## Sr2BN2Cl [Pnma], at 300 K
DFT (r2SCAN) results
median group velocity of heat-carrying phonons along the direction of lowest thermal conductivity: 1.5 km/s
τ_median of heat carriers along the axis of smallest κ: 8.8 ps